Calculated properties

## VNi7Ge2 (space group I4/mmm)
MACE-MPA-0 (machine-learned potential) results
bulk modulus: 159 GPa

## CaBi2O6 (space group P-31m)
MACE-MPA-0 (machine-learned potential) results
bulk modulus: 80 GPa

## CTe2 (space group Pa-3)
rev-vdW-DF2 results
bulk modulus: 8 GPa

## Pd4CuIn (space group C2/m)
PET-OMAD-S (machine-learned potential) results
bulk modulus: 167 GPa